Simulation summary

At the r²SCAN level, monoclinic La8Zn2Ga (C2/m) shows a magnitude of e²qQ/h at the Ga site of 19.3 MHz and a highest Ga NQR frequency of 10.5 MHz.

At the r2SCAN shifted to the HSE06 gap level, rhombohedral Yb(OH)3 (R-3) shows a long-wavelength index of refraction of 1.59, an electronic dielectric constant of 2.53, a RI at 589 nm of 1.60, a Δn (long-wavelength limit) of 0.001, a birefringence at 589 nm of 0.001 and a V_d of 74.

At the r²SCAN level, hexagonal Zr3RuRh2Ga3 (P-62m) shows a volume per atom of 16.8 Å3/atom.

According to r2SCAN+rVV10, Tl4OF2 (I-42m) has an electron DOS effective mass of 0.50 m₀, an effective density of states in the conduction band at 300 K of 8.8e+18 cm⁻³, a splitting between the lowest and second-lowest conduction bands of 0.14 eV, a hole effective mass of 1.1 m₀, a hole density-of-states effective mass of 5.7 m₀ and a valence-band effective DOS at 300 K of 3.4e+20 cm⁻³.

At the r²SCAN level, orthorhombic RbTlSO4 (Cmcm) shows an average net Bader charge per Rb atom of 0.89 e, an average net Bader charge per Tl atom of 0.85 e, an average net Bader charge per S atom of 4.03 e and an average net Bader charge per O atom of -1.44 e.

According to r2SCAN+U, Pb(VO)2(PO4)2 (P21/c) has a P–O nearest-neighbor distance of 1.51 Å, a V–O nearest-neighbor distance of 1.60 Å and a Pb–O nearest-neighbor distance of 2.52 Å.

According to r2SCAN shifted to the HSE06 gap with spin–orbit coupling, orthorhombic Ba5Bi4 (Cmce) has a long-wavelength index of refraction of 3.65, an electronic dielectric constant of 13.3, a RI at 589 nm of 3.27, a Δn (long-wavelength limit) of 0.061, a birefringence at 589 nm of 0.267 and a photon energy at which the direct absorption coefficient reaches 1 μm⁻¹ of 0.58 eV.

At the r2SCAN+rVV10 level, monoclinic Sr6P2NS (P2_1/c) shows a Drude plasma frequency of 0.69 eV, an rms band velocity at the Fermi level of 1.61 ×10⁵ m/s, a figure of merit ρ_0λ of 200 ×10⁻¹⁶ Ω m², a min. plasma freq. of 0.59 eV, a maximum Drude plasma frequency of 0.79 eV and a ρ_0λ along the best axis of 142 ×10⁻¹⁶ Ω m².

According to HSE, K2PuBr6 (C2/m) has a theoretical lowest direct bandgap of 2.23 eV.

At the r2SCAN+rVV10 level, rhombohedral SrBi2Se4 (R-3m) shows a magnitude of e²qQ/h at the Bi site of 36.8 MHz and a highest Bi NQR frequency of 6.14 MHz.

At the r²SCAN level, hexagonal TiTa3B8 (P6/mmm) shows a K_0 of 301 GPa.

At the r2SCAN with spin–orbit coupling level, orthorhombic RbLi2Br2Cl (Cmcm) shows a magnitude of the valence-band spin splitting of 0.00 meV, a valence-band spin-splitting constant of 0.00 eV Å, a conduction-electron spin splitting of 0.00 meV and a coefficient α of the linear-in-k spin splitting in the conduction band of 0.00 eV Å.

At the r²SCAN level, orthorhombic KCuHfSeS2 (Cmcm) shows a volume per atom of 22.7 Å3/atom.

According to r²SCAN, ScMgB4 (Immm) (remark: metallic, and in good metals electrons carry most of the heat) has a K/μ of 1.04, a longitudinal wave velocity of 11.2 km/s, a transverse sound velocity of 7.30 km/s, an average speed of sound of 8.01 km/s, a T_Debye of 1113 K and a minimal lattice thermal conductivity (k_min) of 3.1 W/(m·K).

At the r²SCAN level, tetragonal WMo2Cr (P4mm) shows a W 5d contribution to N(E_F) in states per eV per W atom of 0.27, a Mo 4d contribution to N(E_F) in states per eV per Mo atom of 0.37 and a Cr 3d contribution to N(E_F) in states per eV per Cr atom of 0.59.

At the r²SCAN level, tetragonal Zn14GaAl (P4/mmm) shows a Zn 3d contribution to N(E_F) in states per eV per Zn atom of 0.010, a Ga 4s contribution to N(E_F) in states per eV per Ga atom of 0.090, a Ga 4p contribution to N(E_F) in states per eV per Ga atom of 0.38 and an Al 3p contribution to N(E_F) in states per eV per Al atom of 0.38.

At the r²SCAN level, tetragonal Yb2Pd3AuSi4 (P-4m2) shows a theoretical energy gap including spin-orbit interaction of 0.00 eV.

According to r2SCAN+rVV10, MnVS4 (P2/m) has a (ρλ)_max (worst transport axis) of 151 ×10⁻¹⁶ Ω m² and a current spin polarization of 97 %.

According to r²SCAN, tetragonal Sc2NiPt3Si4 (P-4m2) has a (ρλ)_max (worst transport axis) of 20.6 ×10⁻¹⁶ Ω m².

According to r2SCAN+U, monoclinic Li2Co(CO3)2 (P2_1/c) has an a-axis hole mass m_h,a of 10 m₀.

According to r²SCAN, orthorhombic Ba4MgTa10O30 (Imm2) has an electric field gradient V_zz at Mg of 1.21 ×10²¹ V/m², a η of the EFG at Mg of 0.67, a magnitude of e²qQ/h at the Mg site of 5.83 MHz and a highest Mg NQR frequency of 1.63 MHz.

According to HSE, BaZnF6 (R-3m) has a maximum magnitude of the atomic-sphere moment μ(Zn) of 0.43 Bohr magnetons and a maximum magnitude of the atomic-sphere moment μ(F) of 0.25 Bohr magnetons.

At the r²SCAN level, tetragonal EuNi2Sb2 (I4/mmm) shows an absolute value of the spin moment μ_S at the Eu site (SOC included) of 6.80 Bohr magnetons.

According to r²SCAN, LiGd4CuO8 (Cmmm) has a formation energy per atom of -3.01 eV per atom.

According to r2SCAN+U, orthorhombic Tl2CrSnF6 (Pmmn) has a formation energy per atom of -2.27 eV per atom.

At the r²SCAN level, triclinic RbAsBrF3 (P-1) shows an electron band mass of 2.90 m₀.

At the r2SCAN with spin–orbit coupling level, rhombohedral LiSrTeBr (R-3m) shows a magnitude of the valence-band spin splitting of 0.00 meV, a valence-band spin-splitting constant of 0.00 eV Å, a conduction-electron spin splitting of 0.00 meV and a coefficient α of the linear-in-k spin splitting in the conduction band of 0.00 eV Å.

According to r²SCAN, cubic Ba2MgZn (Fm-3m) has a number of electrons in occupied 5p states per Ba atom of 6.0, an occupied Ba 5p band center relative to the Fermi level of -14.19 eV, a number of electrons in occupied 3d states per Zn atom of 10 and an occupied Zn 3d band center relative to the Fermi level of -7.10 eV.

According to r2SCAN+rVV10, tetragonal HgSnPo (P4/nmm) has a Sn–Po nearest-neighbor distance of 3.03 Å and a first-neighbor distance r(Hg–Hg) of 3.24 Å.

At the r²SCAN level, tetragonal Rh2AuAl (P4/mmm) shows a Fermi-level DOS including spin-orbit effects of 0.69 per eV per atom.

According to r²SCAN, rhombohedral RbZn2(BO3)Br2 (R32) has a K/μ of 2.70, a longitudinal wave velocity of 3.92 km/s, a transverse sound velocity of 1.95 km/s, an average speed of sound of 2.19 km/s, a T_Debye of 228 K and a minimal lattice thermal conductivity (k_min) of 0.53 W/(m·K).

According to r²SCAN, Mg6CuGa (I4/mmm) has an unscreened plasma energy of the conduction electrons of 7.21 eV, an unscreened plasma energy (minimum over polarisation directions) of 7.06 eV, a lowest plasmon energy of 11.85 eV, a quasi-static Q_LSPR (−ε_1/ε_2) at 633 nm of 2.1, a solar-weighted absorptance of an optically thick sample of 14 % and a visible light transmission (VLT) through a 10 nm film of 19 %.